Compound & Case & Theory & Remark & Result \\
\hline
clean Mo(110) & reaction MoCl4* → MoCl3* + Cl* (further dissociation; following MoCl5 → MoCl4* + Cl*; the grafted Mo is bonded to four Mo of the surface), 1.12 nm² slab cell & rev-vdW-DF2//r²SCAN+rVV10 & not checked against measurements; other bonds change too & activation energy of the reverse reaction 0.69 eV \\
Si(100)-(2×1), with one Cl on each dimer atom & etch step (*O)(*Si)(*SiCl)SiCl + Cl2(g) → (*O)(*Si)SiCl2 + *SiCl2 (Cl2 breaking the Si-Si dimer bond; O inserted in one of its back bonds), 1.18 nm² cell & r²SCAN+rVV10 & this method missed its lab check on barriers; a lower path may exist; the molecule's second half may instead land elsewhere or escape & reverse barrier height 2.74 eV \\
regular network O atom close to the interface of amorphous Al2O3 on amorphous InGaZn4O7 & 0.2 Å into the amorphous Al2O3 from interface 1, total charge +1, reaction: O-H → H on another O, sought towards the channel's middle & HISS & one path at one site in one model; not checked against measurements & reverse reaction barrier 1.38 eV \\
(101) surface of α-cristobalite SiO2 with a single-silanol density of 4.9 nm⁻² & etch step (*O)3Si(NH2) + HCl(g) → (*O)3SiCl + NH3(g) (HCl replacing NH2), periodic slab with a lateral area of 1.63 nm² & HSE06-D3(BJ)//r²SCAN+rVV10 with a CCSD(T) cluster correction & r2SCAN+rVV10 missed its lab check on barriers; a higher saddle may lie on the way; the saddle covers only a later part of the step; the saddle covers only part of the step & backward barrier from the surface-bound products 0.39 eV \\
dangling bond on a Ga atom back-bonded to two As and one O, near the interface between Al2O3 and GaAs(001) terminated by Ga & 0.5 Å into the GaAs from interface 2, the lower cation-terminated (001) face of GaAs against Al2O3, total charge +1, reaction: Ga-H → bare Ga + H in a nearby bond & HSE06 hybrid DFT & one path at one site in one model; not checked against measurements & reverse reaction barrier 0.13 eV \\
Si3≡Si• dangling bond near the Al2O3/Si(001) interface & 0.9 Å into the Si from interface 1, the upper (001) face of Si against Al2O3, total charge 0, reaction: Si• + H2O → Si-OH + H & HISS & one path at one site in one model; the bonds that change differ from those named; the released atom ends up bonded, not free; not checked against measurements & reverse reaction barrier 2.15 eV \\
an As dangling bond (backed by one As, one Ga and one In) near the interface of Al2O3 on As-terminated In0.5Ga0.5As(001) & 1.4 Å into the In0.5Ga0.5As from interface 2, the lower As-terminated (001) face of In0.5Ga0.5As against Al2O3, total charge 0, reaction: among the atoms of As• + H2O, a step that breaks O-H and forms As-H & RPBE & one path at one site in one model; a more direct path may be much lower; not checked against measurements & reverse reaction barrier 0.27 eV \\
O vacancy in the interface region of SiO2 on Si(001), model 2 & 1.4 Å into the amorphous SiO2 from interface 1, total charge 0, reaction: Si-Si + H2O → Si-OH + H-Si & RPBE & one path at one site in one model; not checked against measurements & reverse reaction barrier 2.10 eV \\